formula & space group & functional & result \\
\hline
CsTi2F7 & P4/mmm & r2SCAN & volume per atom 16.9 Å3/atom \\
Li3Sc3C2Cl4 & P-3m1 & HSE06 & calculated band gap E_g 1.54 eV \\
Na6Be2O5 & P-1 & PBE & volume per atom 12.8 Å3/atom \\
Ga2SeS & P-3m1 & r2SCAN+rVV10 & crystal density 4.51 g/cm³; energy above the convex hull of competing phases 11 meV/atom; cohesive energy per atom 3.67 eV atom⁻¹ \\